Calculated properties

Compound & Symmetry & System & Theory & Remark & Result \\
\hline
hydrogen interstitial in a-SnO$_{2}$ & - & +1 charge state, OH with O bonded to Sn×2 (2.04/2.17 Å), d(H···O) = 2.12 Å to the next O & r2SCAN meta-GGA & a learned potential made the glass; this method's wavenumbers just missed their lab check & O-H stretching mode frequency (harmonic) 3534 1/cm; O-H bond length 0.978 Å; Bader charge of the hydrogen atom 0.61 e \\
Mg at the fcc Cu Σ19(331)[1$\bar{1}$0] symmetric tilt grain boundary & - & most energetically favourable site, 1 impurity atom per 1.11 nm² & r2SCAN meta-GGA & - & nearest Cu neighbor distance of the Mg solute 2.58 Å; Bader charge of the Mg solute 1.59 e; Mg solute Voronoi volume 13.0 Å3 \\
the aqueous cleavage of the Si-N bond of SiF3-NHSi(CH3)3 (a cluster model of SiCN) by OH⁻ & - & 3 further explicit waters, etchant at 1 mol/L, associative path & LC-ωPBE-D3(BJ)/SMD//B3LYP-D4 & this method missed its lab check; the change with temperature is unreliable; another path, with a much lower barrier, may be taken instead; ωB97M-V's Si-N barriers are far below those from measured etch rates & log10 of the pseudo-first-order Eyring rate constant per bond in s⁻¹ at 80 °C and 1 mol/L etchant 5.7 \\
NbAl$_{3}$ & #139 & vacancy-mediated Re diffusion, Re substituting for Al together with an Al vacancy as the initial state, whose lowest-energy solute-vacancy complex places Re on an Nb site & RPBE on r2SCAN geometries & the same calculation in r2SCAN missed its lab check; an upper bound & Q at fixed vacancy concentration 0.76 eV \\
the reaction CH3CH2I* → C2H5* + I* on Ir(111) precovered with 1.9 (EtCp) per nm² & - & 1.61 nm² cell & RPBE//rev-vdW-DF2 & not checked against measurements & reaction energy E$_{rxn}$, non-interacting separate adsorbates -0.84 eV \\
Be-Si co-doped h-BN-like AlN (4.17% Be, 4.17% Si of cation sites), constrained to be planar & - & zero external stress, random alloy modelled by one Al$_{44}$Be$_{2}$Si$_{2}$N$_{48}$ SQS & DFT-LDA & the same calculation in HSE06 missed its lab check & theoretical band-gap energy (counting any defect levels) 3.39 eV \\
gaseous LaPhCl2 & - & name: dichloro(phenyl)lanthanum & CCSD(T)//ωB97X-D3(BJ) & not checked against measurements & ionization energy without geometry relaxation 8.93 eV; adiabatic IE with rearrangement upon ionization 7.53 eV; vertical first electron affinity 1.09 eV; adiabatic electron affinity EA_ad (anion undergoes rearrangement) 1.23 eV; anion VDE (rearranged anion structure) 1.41 eV \\
In-Ga-O in the amorphous phase (In:Ga at. ratio 1:1) & - & O atom (bonded to 1 In and 2 Ga; 2.58 Å from the defect) at interstitial H (charge -1; as H on metal; nearest metals In at 1.8 Å, In at 2.1 Å, Ga at 2.7 Å, In at 3.2 Å and Ga at 3.4 Å) & LAK on r2SCAN geometries & such values missed their lab check; a learned potential made the glass; usually not the lowest form at this charge; includes a lasting rearrangement of the glass & C_Q (e²qQ/h) of ¹⁷O 3.27 MHz \\
gas-phase silylation MoO2(acac)2 + SiH2Cl2 → MoO2(SiHCl2)(acac) + Hacac & - & Hacac: acetylacetone (enol), acac: acetylacetonate & PW6B95-D3(BJ)//ωB97X-D3(BJ) & not checked against measurements; a species has a lower, rearranged form & enthalpy of reaction at 298 K 79.8 kJ/mol \\
In-Zn-O in the amorphous phase (In:Zn at. ratio 1:5) & - & O atom (bonded to 4 Zn; 2.96 Å from the defect) at an O vacancy holding one H (charge +1; as H on metal; the missing O was bonded to 2 In and 1 Zn; nearest metals Zn at 2.0 Å, In at 2.1 Å, In at 2.5 Å, Zn at 2.8 Å and Zn at 3.2 Å) & r2SCAN meta-GGA & not checked against measurements; a learned potential made the glass; without the cell's charged background, about 0.2 eV higher per unit of positive charge; with the core hole its sign may differ & initial-state O 1s core-level shift (CLS) from the mean O binding energy in the defect-free film -0.30 eV; O 1s binding energy shift in the initial-state approximation, relative to the same atom without the defect 0.02 eV \\
GaN(10-10), with one NH2 on each top Ga and one H on each top N, after replacing 2.0 NH2 per nm² by Cl & - & reaction NH2(surface) + 1/2 Cl2(g) → Cl(surface) + 1/2 N2(g) + H2(g), 0.99 nm² cell & rev-vdW-DF2//r2SCAN+rVV10 & not checked against measurements & average ΔE of reaction over the coverage range from zero to the present coverage -1.12 eV \\
zinc-blende GaP & F-43m & Pd on Ga's site & r2SCAN meta-GGA & - & Bader charge of the Pd atom in charge state 0 -0.04 e; Bader charge of the Pd atom in charge state -2 -0.16 e; Bader charge of the Pd atom in charge state -3 -0.27 e \\
gaseous SiF2(OtBu) & - & name: (tert-butoxo)difluorosilicon & binary-encounter-Bethe (BEB) theory on G0W0 levels//ωB97X-D3(BJ) & this method missed its lab check & maximum total electron-impact ionization cross section 17.2 Å² \\
shorted capacitor of tetragonal (P42/nmc) Hf0.5Zr0.5O2 (100) between O-ended IrO2(100) electrodes & - & 8 cation planes thick, ordered alloy, clamped to the polar phase's lattice, pseudocubic indices, fourfold axis in the plane along the polar phase's long axis, rutile IrO2 strained to fit the film, abrupt single-domain model & TASK on r2SCAN+rVV10 geometries & not checked against measurements; an electrode reconstructed & magnitude of the normal component of the electric field within the film 0.0 MV/cm \\
adsorbed HCOOH on Pt(111) & - & - & rev-vdW-DF2 & this method missed its lab check & E$_{ads}$ (negative if bound) -0.62 eV; formation energy w.r.t. H$_{2}$O(g) + CH$_{4}$(g) + H$_{2}$(g) 1.35 eV \\
bare Mo(110) surface & - & band of the up-and-down vibration of H bonded to three Mo (mixed with the in-plane vibration of H bonded to three Mo; one mode per cell) at the reacting site after the step OH* → O* + H* (earlier: OH is adsorbed alone), 1.1 nm² supercell & DFT (PBEsol) & such values missed their lab check in r2SCAN+rVV10; the product may have lower forms & harmonic vibrational frequency 1178 1/cm \\